Compound	Symmetry	Theory	Longitudinal wave velocity of the polycrystalline aggregate [km s⁻¹]	Isotropic aggregate VS [km s⁻¹]	θD^el [K]
ordered Ba0.5Ca0.5MgAu2Sn	No. 21	DFT (PBEsol)	3.220	1.422	166.2
BaCa2Mg6Sb6	P-31m	DFT (PBEsol)	4.285	2.517	269.7
SrIrZn	Imma	DFT (PBEsol)	3.816	1.900	238.1
HfZn3	Pm-3m	MACE-MPA-0 (machine-learned potential)	4.737	2.573	335.9